Calculated properties

P_Si at the a-Ti₀.₅₀Si₀.₅₀/Si contact (plane 5, site 8, 4 Si neighbours, wide sample 1) by PET-MAD (a learned potential, unrelaxed) => segregation energy from the bulk 0.0645 eV
Σ7(123) grain boundary in W with H at interstitial site 1 by PET-MAD (a learned potential) => segregation energy per defect -1.00 eV, excess volume 0.323 Å
Pb migrating along Ge-Si¹⁺-O (Ge substituting for Si⁰) at the Si(110)/SiO₂ interface (model C, entry 45, Si-Si bond length 2.39 Å, Si-O-Si bond angle 141°) under +3.2% strain by HSE06 hybrid DFT => formation energy relative to the atom in crystalline Si 3.15 eV, energy change in the hop -1.90 eV
(10-13) grain boundary in Ru with O in hole 1 and its roomy atom taken out and O for its tight atom by PET-MAD (a learned potential) => segregation energy per defect -1.27 eV, boundary energy -0.495 J/m², excess volume 2.07 Å
chemisorbed O on 1 ML Ni/Cu(111) strained by -4.9% by PET-MAD (a learned potential) => O adsorption energy at 1/4 ML -3.57 eV, O adsorption energy from 1/4 to 1/2 ML -2.35 eV, O adsorption energy from 1/2 to 1 ML -0.509 eV, upright O vibration at 1/4 ML 568 cm⁻¹
O-covered Pt(111) prepared by dosing 1000 L of O₂ at 250 K by kinetic Monte Carlo on BEEF-vdW (Quantum ESPRESSO) => oxygen coverage 0.21 ML
Si hopping along Si³⁺-Si³⁺-O at a Si(001)/SiO2 interface, model B (entry 3: Si-Si 2.26 Å, Si-O-Si 128°) with charge +2 by r2SCAN (CP2K, on a learned potential's structure) => formation energy relative to the atom in crystalline Si and a host with the same charge 3.94 eV, migration barrier 0 eV
2-fold supercell of the Σ5(310) tungsten grain boundary with carbon and hydrogen co-segregated to interstitial sites 1 and 2 respectively by r2SCAN meta-GGA => segregation energy per defect -1.77 eV, excess volume 0.434 Å, specific resistance 1.541 fΩ m²
chemisorbed O on 1 ML Co/Cu(111) strained by +6% by r2SCAN (VASP) => O adsorption energy at 1/4 ML -3.67 eV, O adsorption energy from 1/4 to 1/2 ML -2.35 eV, change in work function at 1/4 ML -0.15 eV, upright O vibration at 1/4 ML 419 cm⁻¹
gas-phase H₂(H₃SiO)Si–OSiH₃ by B3LYP-D4 (Psi4) => Si-O bond energy 5.604 eV, reaction energy with a CF radical -1.616 eV
O–Si(IV)–O migration pathway of sodium at the interface between Si(001) and SiO₂ for charge state +1 (structure B strained by -1.5%, around site 15, Si–O–Si bridges of 143° and 135°) by HSE06 (CP2K, on relaxed structures) => formation energy relative to the atom in crystalline Si and a host with the same charge -3.59 eV, energy change in the hop -1.18 eV
Σ3(112) grain boundary in Mo with N at interstitial site 1 by LDA (VASP, on a learned potential's structure, grain ang: 15, relaxed ang: 10) => segregation energy per defect -1.67 eV, boundary energy -1.62 J/m²